First-principles data

formula & symmetry & functional & bulk modulus [GPa] \\
\hline
V3Co & Pm-3n & r²SCAN+rVV10 & 234 \\